Computed values

* Al16C8SeS7 in I-4: r2SCANh magnetization M 0.00 Bohr magnetons per atom
* OsTa<sub>3</sub>W<sub>2</sub>(010) surface in Cmmm: the study of adsorption in HSE06+D4 (starting from r2SCAN's structures) ΔE<sub>ads</sub> of O (HSE06-D4) -2.29 eV